DFT results

CaAg (Cmcm) | r²SCAN | resistivity ρ at 300 K: 10.9 μΩ cm
cubic CaPb3Te4 (Pm-3m, cubic) | GGA-PBEsol | thermal pressure coefficient at 300 K (PBEsol): 2.17 MPa/K